Compound; Space group; Theory; Remark; B0 [GPa]
In3GaAlP5; R3m; PET-OMat-S (machine-learned potential); -; 65
MnPBr; Pca2₁; PET-OMat-S (machine-learned potential); not the ground state; 82
Al₆SbAs₅; P31m; DFT (PBEsol); -; 69
TiSiO₄; Cmmm; DFT (PBE); -; 236
Al3Co; Pm-3m; PET-OMat-S (machine-learned potential); -; 132
ordered In₀.₅Al₀.₅P₀.₇₅Sb₀.₂₅; Amm2; PET-OMAD-S (machine-learned potential); -; 64
ordered CuIn₀.₅Al₀.₅O₂; C2/m; SevenNet-l3i5 (machine-learned potential); -; 148
Cd₂P₂O₇; C2/m; MACE-MPA-0+D3(BJ) (machine-learned potential); -; 105